Simulation summary

RhAgHgGe (#216) by r²SCAN+rVV10 -> magnetic moment 0.0 μ_B/atom
Pt3CuAu5 (#157) by r2SCAN meta-GGA -> magnetic moment 0.0 μ_B/atom
Nb6AsSe2 (#58) by r2SCAN meta-GGA -> magnetic moment 0.0 μ_B/atom
BaLaFeHfO6 (#7) by HSE06 hybrid DFT -> magnetic moment 0.0 μ_B/atom
CoInGaO4 (#10) by HSE06 hybrid DFT -> magnetic moment 0.0 μ_B/atom
ZrNbTe4 (#63) by r²SCAN+D4 -> magnetic moment 0.0 μ_B/atom
ThTaN3 (#221) by r2SCAN meta-GGA -> magnetic moment 0.0 μ_B/atom
CsLaTe2 (#166) by r2SCAN meta-GGA -> magnetic moment 0.0 μ_B/atom
RaZrS3 (#62) by r²SCAN+rVV10 -> magnetic moment 0.0 μ_B/atom
CuZr8N8S5 (#160) by r2SCAN meta-GGA -> magnetic moment 0.0 μ_B/atom
Ac2Te2O7 (#227) by r2SCAN meta-GGA -> magnetic moment 0.0 μ_B/atom
MgInGaS4 (#91) by r²SCAN+rVV10 -> magnetic moment 0.0 μ_B/atom
Cs6Pt5 (#148) by r2SCAN meta-GGA -> magnetic moment 0.0 μ_B/atom
Zr3BN (#63) by r2SCAN meta-GGA -> magnetic moment 0.0 μ_B/atom
Cd2ZnBeTe4 (#121) by HSE06+D3 -> magnetic moment 0.0 μ_B/atom
Ba2P2Se6 (P21/c) by r2SCAN meta-GGA -> magnetic moment 0.0 μ_B/atom
KAlTe2 (Fdd2) by r²SCAN+rVV10 -> magnetic moment 0.0 μ_B/atom
Ag4V2O7 (C2/c) by r2SCAN meta-GGA -> magnetic moment 0.0 μ_B/atom
Rb2HfO2(O2) (Cmcm) by r2SCAN meta-GGA -> magnetic moment 0.0 μ_B/atom
Pt4Zn11Al (#12) by r2SCAN meta-GGA -> magnetic moment 0.0 μ_B/atom
Cu2Al2Te3Se (Pmn21) by r²SCAN+rVV10 -> magnetic moment 0.0 μ_B/atom
Tl2SnB6O12 (#148) by r2SCAN meta-GGA -> magnetic moment 0.0 μ_B/atom
Ba2CaLa5Ga12 (#166) by r²SCAN+rVV10 -> magnetic moment 0.0 μ_B/atom
Sc2WAl3 (Cmcm) by r2SCAN meta-GGA (remark: the magnetic order is undecided) -> magnetic moment 0.1 μ_B/atom